DFT results

crystal & space group & method & remark & ΔE_f [eV/atom] \\
\hline
CdHgS2 & P3m1 & DFT-r2SCAN & - & -0.53 \\
ordered ZnTe0.75Se0.25 & Amm2 & DFT (LDA) & doubtful: it includes the strain energy of another functional's geometry & -0.36 \\
AlLiPdTi & F-43m & SCAN & - & -0.71 \\
F5GaRb2 & P4/mmm & PBEsol+D3(BJ) & - & -2.83 \\